- Mn6InGaC2 (P4/mmm), +3% (001) biaxial strain: DFT-PBE net magnetization 1.20 μ_B/atom
- Mn4InAlB4 (Cmmm): DFT-r2SCAN net magnetization 0.61 μ_B/atom
- Fe2OSe (R-3m), at the lattice parameters of Fe2OS: DFT-PBEsol net magnetization 1.44 μ_B/atom
- Fe3O4 (F-43m): DFT-PBE net magnetization 1.27 μ_B/atom; vs experimental value: Fe3O4 (inverse spinel, Fd-3m): saturation moment per atom 0.586 μB (low temperature)
- NaCl-type neodymium monosulfide, uniaxially strained by +2.4% along [001]: PBEsol+U (remark: doubtful: the cell isn't fully relaxed) net magnetization 1.78 μ_B/atom
- BaMn2P2 (I4/mmm): DFT-HSE06 (remark: not the ground state) net magnetization 0.00 μ_B/atom
- chromium(III) oxychloride, 2D form: LDA (VWN) net magnetization 1.00 μ_B/atom
- KTiSSe (Pmm2): DFT (LDA) net magnetization 0.22 μ_B/atom
- Ni4TiPbO8 (F-43m): DFT-HSE06 (remark: not the ground state) net magnetization 0.57 μ_B/atom
- Li8VO6 (R-3), at 2.5 GPa: DFT-r2SCAN net magnetization 0.07 μ_B/atom
- Co2NI (P3m1): DFT-PBEsol (remark: doubtful) net magnetization 0.14 μ_B/atom
- KNaCr2Se4 (C2/m), ferromagnetic (100) sheets with alternating magnetization: HSEsol net magnetization 0.00 μ_B/atom
- RuNi2Cu (R3m), at the lattice parameters of CoNi2Cu: DFT-PBEsol (remark: doubtful) net magnetization 0.06 μ_B/atom
- Fe4PtNi3 (C2/m): DFT-PBE net magnetization 1.60 μ_B/atom
- PtNi2TeO6 (R3): DFT-PBE net magnetization 0.40 μ_B/atom
- Ni5Ga3Ge2 (Cmcm): DFT-PBE net magnetization 0.00 μ_B/atom
- YTlNi6O8 (Pm-3): DFT-r2SCAN net magnetization 0.41 μ_B/atom
- Mn3Zn9Si (P63/mmc): DFT-PBE net magnetization 0.55 μ_B/atom
- thortveitite-type manganese(II) pyrophosphate, +1% biaxial (100) strain at constant perpendicular cell length: DFT-HSE06 net magnetization 0.91 μ_B/atom
- hexagonal gadolinia (P-3m1): DFT-r2SCAN net magnetization 2.80 μ_B/atom
- bcc Fe (Im-3m), at 6 GPa: DFT-PBE net magnetization 2.20 μ_B/atom; vs experimental value: Fe (Im-3m) at ambient pressure: saturation moment per atom 2.18 μB (mean moment per iron atom)
- VSnTe4 (P2/m), at the lattice parameters of VPtTe4: rVV10 net magnetization 0.17 μ_B/atom
- Sr2Ca2Mn9O17 (C2): PBE+U net magnetization 1.23 μ_B/atom
- MnFeNi2 (C2/m): rSCAN (remark: not the ground state) net magnetization 1.93 μ_B/atom
- cobalt (Fm-3m): DFT-PBE net magnetization 1.69 μ_B/atom; vs experimental value: saturation moment per atom 1.7 μB (fcc, approximate value)
- La2TiFeO6 (R-3), -1% biaxial strain in the (0001) plane: MS2 net magnetization 0.00 μ_B/atom
- Fe2PCl, 2D form: DFT-PBE net magnetization 1.30 μ_B/atom
- CoMn2ReO6 (P-1): PBE+U net magnetization 0.20 μ_B/atom
- NaGdSSe (R3m), +3% biaxial strain in the (0001) plane: DFT-PBE net magnetization 1.75 μ_B/atom
- α′-CoFe: LDA (VWN) net magnetization 2.19 μ_B/atom; vs experimental value: saturation moment per atom 2.5 μB (ordered CsCl type, 298 K, atomically ordered, approximate value)
- TiV2NbO8 (Cmmm), uniaxially strained by -1.5% along [100]: DFT-PBE net magnetization 0.25 μ_B/atom
- Sr2HfRuO6 (P4/mmm): DFT-PBEsol net magnetization 0.20 μ_B/atom